DD-PBE0 predicts that oxygen vacancy in low-density amorphous InGaZnO₄ (5.53 g/cm³) (168-atom supercell, sample 1) (remark: a learned potential made the glass; not checked against measurements) has a long-range migration barrier from the lowest-energy site, charge state +2 of 1.56 eV.